Simulation summary

## tetragonal AgNi2VS4 (P-42m), (001) in-plane biaxial strain of -1%
DFT-PBEsol results
perpendicular strain ε_⊥ along the (001) normal: 0.644 %